Crystal, Space group, System, Functional, Computed band gap [eV], measured
Hf2Ta3N4, P-3m1, -, r²SCAN, 0.00, -
KBeP, P63/mmc, -, r²SCAN, 1.39, -
KCsLiVTe4, I-4, -, HSE06, 1.57, -
Li3InAl2Se6, I-4, -, mBEEF, 3.12, -
La2HfZrO7, Cm, under 5 GPa pressure, DD-PBE0, 4.76, -
PbB2Se4, I422, -, HSE06, 2.59, -
Zr3IrGa5, P-62m, -, r²SCAN+SOC, 0.00, -
Ba2AuP, Fm-3m, +0.75% isotropic strain within the (111) plane, PBEsol+D3, 0.51, -
InGa6As5Sb2, Imm2, -, HSEsol, 0.58, -
CaCuPtSi2, I-4m2, "+2.4% (001) biaxial strain, out-of-plane dimension fixed", GGA-PBEsol, 0.00, -
TiW2O8, C2/m, -, HSE06, 3.66, -
Ba6ZrS8, Fm-3m, -, CAM-B3LYP, 5.99, -
Hf2Zn, I4/mmm, -, HSE06, 0.00, -
Mg2Hg2SSe3, P3m1, -, SCAN, 0.42, -
CoNiCuAl3, P3m1, +0.8% isotropic strain within the (11-20) plane, HSE06, 0.00, -
calcium fluoride, Fm-3m, -2% [110] uniaxial strain, HISS, 10.63, unstrained CaF2 (Fm-3m): band gap 12.0 eV (298 K)
VCu, Pm-3m, -, GGA-PBEsol, 0.00, -
TiNbGa2As2, P4mm, -, HSE06, 0.00, -
RuRhPt4Al6, I4/mmm, -, HSE12, 0.00, -
In3As2Sb, P31m, -, SCAN, 0.00, -
SrCaNBr, P-3m1, fixed SrCaNI cell, PBE0, 3.31, -
chlorogermane, Cmc21, -, HSE06+D3, 6.15, -
HfSnO4, I41/amd, -, WC, 2.22, -
ordered FrInI1.5Br0.5, Pm, -, GGA-PBEsol, 2.12, -